Computed values

an isolated pair of neutral Hf and Bi atoms, lowest electronic state found, head-on collision, by centre-of-mass energy / scalar-relativistic r2SCAN (remark: not checked against measurements) / r_min at 300 eV: 1.033 Å / r_min at 1000 eV: 0.783 Å / r_min at 3000 eV: 0.591 Å